compound, space group, method, result
NaAg2TlCl6, R3, PET-OMat-S (machine-learned potential), elastic constant C44 4.86 GPa; Poisson's ratio (Hill average) 0.415; longitudinal speed of sound in a polycrystal 2.835 km/s; transverse speed of sound in a polycrystal 1.079 km/s; elastic Debye temperature 123.0 K
Mo2ReSSe5, Cm, HISS+SOC, density of states within about 0.2 eV of the Fermi level 0.405 states/eV per atom